Calculated properties

hybrid DFT (HSE06) predicts that BaSrMg₂ (P4/mmm, no. 123) has an E_form of -0.05 eV per atom.